Calculated properties

| formula | symmetry | system | method | remark | result |
|---|---|---|---|---|---|
| (101)-oriented Br4 Co1 Cu2 surface | #121 | 4.9 Å slab | GGA-PBEsol | - | valence band maximum below the vacuum level 5.4 eV |
| Cr1 Mg6 S8 | #225 | neutral missing S atom (6-fold site), 30-atom supercell, referenced to the pure elements | PET-OMat-S (machine-learned potential) | - | E_form 1.2 eV |
| Ag3 Au1 Bi2 In2 Sn2 | #156 | - | r2SCAN+D3(BJ)-ATM | doubtful: the cell and its end members may not have kept one structure | alloy formation enthalpy from the P3m1 parent compounds SnAu2InBi and SnAg2InBi 90.00 meV atom⁻¹ |
| In1 Ni2 O6 Ta1 | #146 | - | HSE | - | theoretical widest DOS gap near the Fermi level EF 4.460 eV; theoretical gap between the highest occupied and lowest unoccupied levels 4.460 eV; highest spin moment of any atom 1.727 Bohr magnetons |